GGA-PBE run on monoclinic Sn2TeS6 (C2/m), nonmagnetic calculation finished: density = 3.65 g/cm³, cohesive energy = 3.24 eV/atom
r2SCAN meta-GGA run on orthorhombic YbAg2 (Imma) finished: density = 9.68 g/cm³, energy above competing phases = -28 meV/atom, cohesive energy = 2.89 eV/atom, states at Fermi level = 0.57 per eV per atom
r2SCAN meta-GGA run on Cu2FeS2Cl (I-4m2) finished: density = 4.22 g/cm³, energy above competing phases = 4 meV/atom, cohesive energy = 3.84 eV/atom
r2SCAN meta-GGA run on triclinic Sc2Hf5O13 (P1) finished: shear modulus = 91.1 GPa, Young's modulus = 241 GPa
r2SCAN+rVV10 run on monoclinic ZnAl2S4 (Pc) finished: formation energy = -1.19 eV per atom
r2SCAN meta-GGA run on monoclinic Li8Hg3S7 (C2/m) finished: density = 4.27 g/cm³, energy above competing phases = 21 meV/atom, cohesive energy = 2.99 eV/atom
r2SCAN meta-GGA run on BaFeSi (P21/m) finished: volume = 27.7 Å³ per atom
r2SCAN meta-GGA run on rhombohedral YSc(BO3)2 (R-3) finished: formation energy = -3.31 eV per atom
r2SCAN meta-GGA run on orthorhombic TiPd2 (Immm) finished: density = 9.51 g/cm³, energy above competing phases = -11 meV/atom, cohesive energy = 4.94 eV/atom, states at Fermi level = 0.46 per eV per atom
r2SCAN0 run on trigonal LuYCl6 (P312) finished: computed band gap = 7.48 eV
r2SCAN meta-GGA run on rhombohedral CaZr(BO3)2 (R-3c) finished: computed band gap = 5.08 eV
GGA-PBE run on orthorhombic CrCoP (Pnma) finished: formation energy = -0.59 eV per atom
r2SCAN meta-GGA run on hexagonal GdCo3Al2 (P6/mmm) finished: formation energy = -0.29 eV per atom
r2SCAN+U run on monoclinic Cs2FeScO4 (Pc) finished: largest atomic moment = 3.78 μB, magnetisation = 0.00 T, lead of parallel spins over the best other order = -3 meV per magnetic atom
r2SCAN meta-GGA run on CaCu2 (P6/mmm) finished: formation energy = -0.07 eV per atom
r2SCAN meta-GGA run on orthorhombic CsFeSe2 (Ima2) finished: largest altermagnetic splitting = 0.47 eV, mean altermagnetic splitting = 0.066 eV, lead of the best altermagnetic order over the best other = 85.6 meV per magnetic atom
GGA-PBE run on CsSrLuCl6 (R3) finished: formation energy = -2.32 eV per atom
r2SCAN meta-GGA run on AgGaBr4 (C2221) finished: magnetic moment = 0.00 μB per atom
r2SCAN meta-GGA run on trigonal AlSiP (P3m1) finished: computed least direct gap = 2.28 eV
HSEsol run on CsInSnCl6 (P21/c) finished: computed band gap = 4.48 eV
r2SCAN meta-GGA run on hexagonal Y3RhIr2Sn3 (P-62m), nonmagnetic calculation finished: volume = 21.0 Å³ per atom
r2SCAN+D4 run on ZnSe·2H2O (Pmn21) finished: formation energy = -0.97 eV per atom
r2SCAN+U run on cubic MgCdCr4O8 (F-43m) finished: density = 5.13 g/cm³, energy above competing phases = 12 meV/atom
rev-vdW-DF2 run on triclinic PtSnBr4Cl2 (P1) finished: formation energy = -0.58 eV per atom
GGA-PBE run on orthorhombic BiScSe3 (Pnma) finished: density = 6.48 g/cm³, cohesive energy = 3.87 eV/atom
r2SCAN meta-GGA run on Ba2CoTeO6 (I4/mmm) finished: magnetic moment = 0.00 μB per atom
GGA-PBE run on ZrNb2B6 (P6/mmm) finished: bulk modulus = 271 GPa
GGA-PBE run on monoclinic HfTiMn4Rh6 (C2/m) finished: volume = 14.8 Å³ per atom
r2SCAN meta-GGA run on NiAs-type CoSe finished: density = 7.31 g/cm³, cohesive energy = 3.85 eV/atom, states at Fermi level = 0.508 per eV per atom; vs measured: density = 7.7 g/cm³ (freboldite, calculated from X-ray cell), cohesive energy = 721 kJ/mol (heats of formation)
r2SCAN+rVV10 run on Lu2Se3 (P21/m) finished: magnetic moment = 0.00 μB per atom
r2SCAN meta-GGA run on tetragonal Sr2HfReO6 (I4/m) finished: magnetic moment = 0.00 μB per atom
r2SCAN meta-GGA run on orthorhombic VSiB (Pmmm) finished: volume = 10.0 Å³ per atom